Compound, Symmetry, Case, Theory, Remark, Result, experiment
As2S2Se, R-3m, +0.75% biaxial strain in the (0001) plane, HSE06+D3, -, computed minimum direct energy gap 1.411 eV; directionally averaged hole effective mass (harmonic mean) 0.567 m0; ΔE vs. the undeformed cell 1.079 meV per atom; mean in-plane stress σ∥ (positive = tensile) 1.091 GPa, -
Ag2CdSiS2Se2, C2, -, PBEsol+D3(BJ), -, electron effective mass 0.14 m0, -
Mo2W2S5Te3, P3m1, -, rVV10, -, elastic tensor component C44 15.42 GPa; ν (Hill average) 0.233, -
Ti-Ir-Cu compound Ti6IrCu, I4/mmm, -, DFT (PBEsol), -, mean atomic volume 15 Å³/atom, -
ordered Ta0.25Nb0.75C, P21/m, at 3 GPa, DFT (PBEsol), -, density of states within about 0.4 eV of the Fermi energy 0.348 states/eV per atom, -
LaY5As6 (lanthanum yttrium arsenide), C2/m, +2% biaxial strain in the (010) plane, BEEF-vdW, -, density of states within about 0.4 eV of the Fermi energy 0.117 states/eV per atom, -
Ta-Rh-Fe compound Ta4RhFe3, P4/mmm, -, PET-OMat-S (machine-learned potential), -, lowest zone-center optical phonon frequency (negative if imaginary) 91.35 1/cm, -
KNa2AsO4, I222, on the lattice of KAg2AsO4, DFT (PBEsol), -, computed minimum direct energy gap 3.744 eV, -
Ta-Zr-Fe compound Ta3Zr2Fe2, C2/m, -, DFT (r2SCAN), -, min. Zr–1NN distance 2.631 Å; distance from Zr to its farthest first-shell neighbor 2.631 Å, -
Ba-Y-Cu-Ga compound BaYCu2Ga2, P-3m1, -, DFT (r2SCAN), -, calculated density 5.975 g/cm^3; average nearest-neighbour interatomic distance 2.816 Å; lattice parameter along the a axis 4.493 Å; lattice constant c 7.832 Å; mean distance d_avg of the 3 nearest atoms from the Ga site 2.595 Å, -
ordered Hg0.4Mg0.6Se, R3m, -, SevenNet-0 (machine-learned potential), -, ΔHf -0.8 eV atom⁻¹, -
Zn6SSe2Te3, Pmm2, -, hybrid DFT (HSE06), -, computed band gap 1.9 eV, -
Ti-Mo-Rh compound Ti2MoRh, P4/mmm, P4/mmm order with 33% unlike pairs, DFT (r2SCAN), -, calculated density 8.041 g/cm^3; average nearest-neighbour interatomic distance 2.699 Å, -
Ni2B (nickel boride), Immm, at 4 GPa, r2SCAN-L, -, density of states within about 0.4 eV of the Fermi energy 0.418 states/eV per atom, -
WO3, Pbcn, -, DFT (PBEsol), doubtful, directionally averaged hole effective mass (harmonic mean) 1.778 m0, -
BaSnO3 (barium tin oxide), R-3, -, MACE-MPA-0 (machine-learned potential), -, G_Hill 32.67 GPa; Young's modulus (Voigt–Reuss–Hill average) 86.74 GPa; elastic tensor component C11 166.5 GPa; elastic tensor component C12 86.46 GPa; elastic tensor component C13 45.14 GPa; elastic tensor component C33 105.2 GPa, "BaSnO3 (Pm-3m): shear modulus 99.9 GPa (ceramic, 298 K, 95% dense), Young's modulus 244 GPa (ceramic, 298 K, 95% dense)"